crystal, symmetry, case, theory, lower vibrational energy ħω of Ar perpendicular to the migration path (host atoms fixed) [meV], higher vibrational energy ħω of Ar perpendicular to the migration path (host atoms fixed) [meV]
Ti-Al compound TiAl3, I4/mmm, "Ar interstitial migration, stable configuration: substitutional Ar plus the Al it ejects, evaluated at the highest-energy saddle for three-dimensional diffusion, 3 Al and 2 Ti around Ar, host Al shifted out of lattice positions", r2SCAN meta-GGA, 34, 40
Ta, Im-3m, "Ar interstitial migration, at the top of the highest barrier on the 3D diffusion pathway, 4 Ta neighboring Ar", r2SCAN meta-GGA, 43, 43